DFT results

| formula | space group | system | method | remark | result |
|---|---|---|---|---|---|
| AsCd₂Cl | P3m1 | -2.4% (0001) biaxial strain | PET-OMAD-S+D3(BJ) (machine-learned potential) | - | elastic strain energy 9.633 meV per atom; average of the two in-plane principal stresses (tension taken as positive) -2.429 GPa |
| ordered Ge₀.₆₂₅Si₀.₃₇₅ | P3m1 | +1.2% (0001) biaxial strain | Tersoff (force field) | - | elastic strain energy 3.736 meV per atom; average of the two in-plane principal stresses (tension taken as positive) 2.267 GPa |
| AlInPSb | Pmm2 | [010], [100] shear strain component = +1.5% | DFT-PBE | - | elastic strain energy 0.403 meV per atom; shear stress 0.309 GPa |
| Hf5Nb3N8 | P2/m | -1% uniaxial strain along [100] | PET-OMAD-S (machine-learned potential) | - | elastic strain energy 1.092 meV per atom; uniaxial stress (+ tensile, − compressive) -3.163 GPa |
| Co₂Fe₄NiPt | C2/m | +1% (001) biaxial strain | EAM (force field) | - | elastic strain energy 2.105 meV per atom; average of the two in-plane principal stresses (tension taken as positive) 2.846 GPa |
| O₂Zr | P4₂/nmc | +1.5% (001) biaxial strain | MACE-MPA-0 (machine-learned potential) | - | elastic strain energy 8.107 meV per atom; average of the two in-plane principal stresses (tension taken as positive) 7.241 GPa |
| O₅TaV | P2₁/m | -3% uniaxial deformation along [100], cell otherwise fixed | PET-OMat-S (machine-learned potential) | - | elastic strain energy 10.27 meV per atom; uniaxial stress (+ tensile, − compressive) -10.51 GPa |
| wurtzite AlN | P63mc | +0.8% biaxial strain in the (10-10) plane | PBE+D3(BJ) | - | elastic strain energy 1.516 meV per atom; average of the two in-plane principal stresses (tension taken as positive) 3.173 GPa |
| chalcopyrite CuInSe₂ | - | +1.5% equibiaxial strain in (001), other strain components zero | PET-OMat-S+D3(BJ) (machine-learned potential) | - | elastic strain energy 4.179 meV per atom; average of the two in-plane principal stresses (tension taken as positive) 1.776 GPa |
| Pb₃Si₃Sn₂ | R3m | +2% equibiaxial strain in (0001), other strain components zero | PET-MAD-S 1.6 (machine-learned potential) | - | elastic strain energy 8.368 meV per atom; average of the two in-plane principal stresses (tension taken as positive) 2.034 GPa |
| Ta2O5 | Pmm2 | -3.6% uniaxial strain along [010], other dimensions held | PET-OMat-S (machine-learned potential) | - | elastic strain energy 15.72 meV per atom; uniaxial stress (+ tensile, − compressive) -11.59 GPa |
| O₄TaV | Cmmm | -1% (100) biaxial strain | PET-OMat-S (machine-learned potential) | - | elastic strain energy 3.583 meV per atom; average of the two in-plane principal stresses (tension taken as positive) -5.128 GPa |
| MnZn₃ | P4/mmm | +1.6% equibiaxial strain in (001), other strain components zero | SevenNet-0 (machine-learned potential) | doubtful | elastic strain energy 3.223 meV per atom; average of the two in-plane principal stresses (tension taken as positive) 2.180 GPa |
| InSb-I | - | -1% (111) biaxial strain | DFT-PBEsol | - | elastic strain energy 2.272 meV per atom; average of the two in-plane principal stresses (tension taken as positive) -0.925 GPa |
| GaPSe4 | I-4 | -1.2% biaxial strain in the (001) plane | PET-OMat-S (machine-learned potential) | - | elastic strain energy 0.305 meV per atom; average of the two in-plane principal stresses (tension taken as positive) -0.146 GPa |
| ordered Ga₀.₇₅Al₀.₂₅N | Pm | +1% (001) biaxial strain | PET-OMat-S (machine-learned potential) | - | elastic strain energy 2.625 meV per atom; average of the two in-plane principal stresses (tension taken as positive) 3.668 GPa |
| Ti4In2CO | P-3m1 | -1.5% biaxial strain in the (0001) plane | MACE-MPA-0 (machine-learned potential) | - | elastic strain energy 4.998 meV per atom; average of the two in-plane principal stresses (tension taken as positive) -3.592 GPa |
| GeNa₂S₄Sr | I4̄2m | +1.5% uniaxial deformation along [001] | DFT-PBEsol | - | elastic strain energy 0.687 meV per atom; uniaxial stress (+ tensile, − compressive) 0.732 GPa |
| hcp Al | P63/mmc | -1.6% biaxial strain in the (0001) plane | SevenNet-l3i5 (machine-learned potential) | - | elastic strain energy 3.387 meV per atom; average of the two in-plane principal stresses (tension taken as positive) -2.254 GPa |
| O₄Sn₃Zn | Pmm2 | +3% equibiaxial strain in (001), other strain components zero | PBE+D3(BJ) | - | elastic strain energy 13.49 meV per atom; average of the two in-plane principal stresses (tension taken as positive) 4.251 GPa |
| corundum-type Mg4Ta2O9 | P-3c1 | -1.5% biaxial strain in the (11-20) plane | PET-OMat-S (machine-learned potential) | - | elastic strain energy 4.397 meV per atom; average of the two in-plane principal stresses (tension taken as positive) -4.437 GPa |
| Mg₂SSe₆Si | - | ultrathin sheet, -1.5% in-plane biaxial strain | PET-OMat-S (machine-learned potential) | doubtful: the cells may differ in a second way, such as a distortion that only some of them made, so their differences needn't come from the stated change | elastic strain energy 19.61 meV per atom; mean in-plane stress (σ_xx + σ_yy)/2 (negative in compression) 1.617 N/m |
| Hf₃S₅Se₃Zr | Pm | +1.5% uniaxial deformation along [100] | PET-OMAD-S+D3(BJ) (machine-learned potential) | - | elastic strain energy 1.669 meV per atom; uniaxial stress (+ tensile, − compressive) 1.712 GPa |
| rock-salt TiN | Fm-3m | +2% biaxial strain in the (110) plane | MEAM (force field) | - | elastic strain energy 13.11 meV per atom; average of the two in-plane principal stresses (tension taken as positive) 10.65 GPa |
| B2 AuZn | Pm3̄m | -1% (001) biaxial strain | PET-MAD-S 1.6 (machine-learned potential) | - | elastic strain energy 0.253 meV per atom; average of the two in-plane principal stresses (tension taken as positive) -0.237 GPa |
| Cd₂S₂SeZn | Imm2 | -2.4% equibiaxial strain in (010), other strain components zero | Stillinger-Weber (force field) | - | elastic strain energy 14.55 meV per atom; average of the two in-plane principal stresses (tension taken as positive) -4.170 GPa |
| Pb4GeSn3 | P2 | -1% uniaxial strain along [001] | PET-OMat-S (machine-learned potential) | - | elastic strain energy 0.245 meV per atom; uniaxial stress (+ tensile, − compressive) -0.195 GPa |
| anatase-type O₂Sn | I4₁/amd | -3% uniaxial deformation along [110] | DFT-PBEsol | - | elastic strain energy 4.468 meV per atom; uniaxial stress (+ tensile, − compressive) -3.279 GPa |
| CoNiV₆ | Pm3̄ | +2% uniaxial deformation along [001] | PET-OMat-S (machine-learned potential) | - | elastic strain energy 4.852 meV per atom; uniaxial stress (+ tensile, − compressive) 6.115 GPa |
| Li₂NbO₆Ta | R3 | +1.5% equibiaxial strain in (112̄0), other strain components zero | DFT-PBE | - | elastic strain energy 3.610 meV per atom; average of the two in-plane principal stresses (tension taken as positive) 3.873 GPa |
| cubic BaO₃Sn | Pm3̄m | +2.4% (110) biaxial strain | rigid-ion Morse (force field) | - | elastic strain energy 14.87 meV per atom; average of the two in-plane principal stresses (tension taken as positive) 6.814 GPa |
| ZrS2 | - | sheet, +4.8% uniaxial strain in its plane, at right angles to a shortest lattice vector | MACE-MPA-0 (machine-learned potential) | - | elastic strain energy 17.89 meV per atom; in-plane uniaxial stress (+ tensile, − compressive) 2.934 N/m |